Computed values

Within PBEsol on HSE06+D3(BJ) geometries, an O dangling bond (backed by two Hf) (charge 0; spin moment 1 μB; 1.2 Å into the amorphous HfO2 from the interface; nearest its centre are O at 0.0 Å, Hf at 2.1 Å and Hf at 2.2 Å) in a stack of amorphous HfO2 on monolayer MoS2 (remark: atoms' shifts narrowly missed their lab check; one small model of the interface) is found to have an initial-state S 2p BE with the defect minus that without it, for one atom 2.9 Å from the defect center of -0.08 eV, an initial-state O 1s BE with the defect minus that without it, for one atom 3.0 Å from the defect center of 0.04 eV, an initial-state O 1s BE with the defect minus that without it, for one atom 3.4 Å from the defect center of -0.06 eV, an initial-state S 2p BE with the defect minus that without it, for one atom 3.4 Å from the defect center of -0.05 eV, an initial-state Hf 4f BE with the defect minus that without it, for one atom 3.5 Å from the defect center of 0.03 eV and an initial-state S 2p BE with the defect minus that without it, for one atom 3.6 Å from the defect center of -0.06 eV.
Within PBEsol on HSE06+D3(BJ) geometries, an S vacancy (charge -1; spin moment 1 μB; 1.5 Å into the monolayer MoS2 from the interface; nearest its centre are S at 0.7 Å, Mo at 2.2 Å and Mo at 2.4 Å) in a stack of a-SiO2/1L-MoS2 heterostructure (remark: atoms' shifts narrowly missed their lab check; one small model of the interface; includes a wider rearrangement of the stack; atoms move off their sites) is found to have an initial-state S 2p BE with the defect minus that without it, for one atom 4.2 Å from the defect center of -0.35 eV, an initial-state Mo 3d BE with the defect minus that without it, for one atom 4.3 Å from the defect center of -0.21 eV, an initial-state S 2p BE with the defect minus that without it, for one atom 4.4 Å from the defect center of -0.32 eV and an initial-state Mo 3d BE with the defect minus that without it, for one atom 4.5 Å from the defect center of -0.17 eV.